First-principles data

Task: estimate the SG4 result for orthorhombic CaIrPb2 (space group Cmcm) (-1% biaxial strain parallel to (001)).
Answer: calculated Eg 0.00 eV

Q: What does EV93 give for tetragonal Ba3In2O5Se (space group P4/mmm)?
A: The harmonic mean of the directional hole effective masses is 0.952 mₑ.

Task: estimate the PBEsol+SOC result for triclinic CuS2O7 (space group P-1) (at p = 3 GPa).
Answer: total magnetic moment per atom 0.10 Bohr magnetons per atom

Q: What does DFT-HSE06 give for tetragonal SrCu2SiS4 (space group P-42c) (at p = 3 GPa)?
A: The lattice constant a is 5.379 Å, the unit-cell edge length c is 11.41 Å, the theoretical density is 3.732 g cm⁻³, the nearest-neighbor distance averaged over all atoms is 2.265 Å, the minimum first-shell coordination distance d_min of Sr is 2.763 Å and the longest Sr–neighbour distance in the first coordination sphere is 2.763 Å.
Experimentally, SrCu2SiS4 (trigonal) at ambient pressure has a density of 3.825 g/cm³ (from X-ray cell).

Task: estimate the DFT (LDA) result for trigonal CoPt2Cu2 (space group P-3m1) (remark: doubtful).
Answer: spin-orbit-induced magnetic anisotropy energy (positive for an easy axis) 0.019 meV atom⁻¹ and uniaxial magnetocrystalline anisotropy constant Ku (positive for easy axis) 0.232 MJ/m³

Task: estimate the DFT-HSE06 result for SrLaPSe (space group R3m).
Answer: lattice constant a 4.351 Å, unit-cell edge length c 21.50 Å, theoretical density 4.754 g cm⁻³ and nearest-neighbor distance averaged over all atoms 3.031 Å

Task: estimate the DFT-HSE06 result for orthorhombic Pd6AuAl2 (space group Fmmm).
Answer: calculated Eg 0.00 eV

Task: estimate the rev-vdW-DF2 result for InBiSSe2 (space group P3m1).
Answer: harmonic mean of the directional hole effective masses 0.466 mₑ

Q: What does DFT (LDA) give for tetragonal Nb2Pb (space group I4/mmm)?
A: The electronic DOS in a window of about ±0.2 eV centered on the Fermi energy is 0.462 states/eV per atom and the Fermi velocity averaged over the Fermi surface is 4.539 10⁵ m/s.

Q: What does MS1 give for tetragonal ordered TaVSi2As1.5P0.5 (space group I4mm)?
A: The atomic volume is 14.8 Å³ per atom.

Task: estimate the rVV10 result for orthorhombic GeH3Cl (space group Cmc2_1) (+2% biaxial strain parallel to (001)).
Answer: harmonic mean of the directional hole effective masses 1.323 mₑ, strain energy Es 0.600 meV atom⁻¹ and mean in-plane stress σ∥ (positive = tensile) 0.304 GPa

Task: estimate the r²SCAN+SOC result for BaZn2Si (space group R3m).
Answer: atomic volume 23.8 Å³ per atom